At the PBEsol on rescaled r²SCAN geometries level, (0001) cleavage through a layer of interstitial C in hexagonal ruthenium metal (space group P6_3/mmc, #194) (3.95 C per nm² or 1 per 4 primitive cells of the plane, neutral cell, cut between atomic planes 2.13 Å apart) (remark: not checked against measurements) shows a relaxed ΔW_sep per C atom (bulk-to-surface E_seg, negative if embrittling) of -1.57 eV, a relaxed (W_sep − W_sep,pure)/W_sep,pure of -16.3 % and an energy per unit cross-sectional area to cleave into two relaxed surfaces of 5.12 J/m².